SevenNet-0 (machine-learned potential) predicts that cubic Li2Te4Zn3 (space group No. 215) has a modulus of rigidity (Hill average) of 13.23 GPa, a Young's modulus (Voigt–Reuss–Hill average) of 34.92 GPa, a C11 of 45.05 GPa, a C12 of 25.89 GPa, a C44 of 16.42 GPa and a highest Γ-point phonon frequency of the simulation cell of 289.1 cm⁻¹.

GGA-PBE gives the neutral Sn self-interstitial in hexagonal MoS4Sn (space group No. 187) (24 atoms/cell) a computed occupied-unoccupied gap of 0.000 eV.

MACE-MPA-0+D3(BJ) (machine-learned potential) predicts that the (010) surface of GeSiN2O (space group Cc) (5.6 Å film) has a specific surface energy of 1.90 J m⁻².

r²SCAN gives trigonal N3TiVZr (space group No. 156) a heat of formation of -1.62 eV atom⁻¹.